Simulation summary

With DFT (PBEsol), we obtain for randomly placed Re atoms on Mo sites in Mo in Im-3m (25.0 per 100 lattice sites) a d_min(Re–Re) of 2.67 Å, a d_min(Re–Mo) of 2.64 Å and a d_min(Mo–Mo) of 2.64 Å.
Calculations on CH2CCHC(CH2)O on the (001) face of Al/Cu-terminated η2-CuAl in the b < c < a setting with r²SCAN+rVV10//rev-vdW-DF2 (remark: the same calculation in rev-vdW-DF2 missed its lab check) yield a formation energy referenced to gas-phase CH4, H2O and H2 of 5.12 eV.